Calculated properties

## InAl₃As₂Sb₂ [P3m1, trigonal]
rMS-RPBEl results
remark: doubtful: the gap is so narrow that the bands may be crossed or inverted
theoretical energy gap: 0.05 eV

## C₂₈H₁₆N₂ [C2/c, monoclinic], under 3 GPa pressure
DFT (LDA) results
theoretical energy gap: 1.27 eV

## intermetallic Re₇Fe [Fm3̄m, cubic], constrained to the Mn₇Fe lattice
MACE-MPA-0 (machine-learned potential) results
bulk elastic modulus: 1053 GPa

## Ba3Fe2GeO9 [P-3m1], on the lattice of Ba3Fe2SnO9
PBEsol+SOC results
theoretical energy gap: 0.00 eV

## Sr2NiCuAs2 [P-6m2]
DFT (r2SCAN) results
V/N: 21.9 Å^3/atom

## lithium lutetium sulfide LiLuS₂ [R3̄m, rhombohedral], (0001) in-plane biaxial strain of -4.5%
SCAN results
theoretical energy gap: 1.92 eV

## Ag2MoBr6 [R-3], +1% uniaxial strain along [11-20], other dimensions held
r²SCAN+rVV10 results
average nearest-neighbor distance: 2.625 Å
smallest first-neighbour distance of silver: 2.814 Å
maximum first-shell Ag–neighbour separation r_max: 2.871 Å

## lithium hydrogen selenide [Cc, monoclinic]
hybrid DFT (HSE06) results
photon energy at which the absorption coefficient reaches 10 μm⁻¹: 5.140 eV
optical reflectivity at a wavelength of 589 nm: 10.84 %
RI at 589 nm: 1.982
imaginary refractive index (589 nm): 0.000
RI at 193 nm: 2.957
imaginary refractive index (193 nm): 0.637